Computed values

HSE06 predicts that a carbon–carbon defect pair (C_{O}–C_{O}) in ferroelectric orthorhombic HfO2 (charge +1, spin 1/2, on the O site with 4 Hf at a mean 2.18 Å and the O site with 4 Hf at a mean 2.18 Å, about C1 symmetry, nucleus: Hf with 6 O at 1.97 to 2.48 Å and 2 C at 2.27 to 2.29 Å, 2.27 Å from the atom with the most spin) (remark: the electron may be partly the host's own) has a net spin on the atom (in its Voronoi cell) of 0.099 electrons, a net p spin on the atom (in its PAW sphere) of 0.003 electrons and a net d spin on the atom (in its PAW sphere) of 0.087 electrons.